Computed values

formula & case & method & remark & surface-normal component of the infrared intensity per cell [km/mol] \\
\hline
amorphous SiO$_{2}$ surface carrying 4.1 × 10¹⁴ OH/cm² & band of the bend of OH bonded to Si (the lower in wavenumber of 2 such; 2 modes per cell) at the reacting site after the step O-H* + SiMe3(OEt) → O-SiMe2(OEt)* + CH4, slab model with a cell area of 1.5 nm² & DFT (PBEsol) & not checked against measurements; one small patch, and a learned potential made the glass; the product may have lower forms & 33 \\